r²SCAN gives Sc3RhIn3Si2 (P-62m) an ε″ (interband, 3 eV) of 19 and an ε″ (interband, 5 eV) of 9.4.